IIrSe in F-43m, cubic / r²SCAN+rVV10 / energy of formation: -0.2 eV per atom
Hg3Rh2S6 in C2/m, monoclinic / r²SCAN+rVV10 / energy of formation: -0.3 eV per atom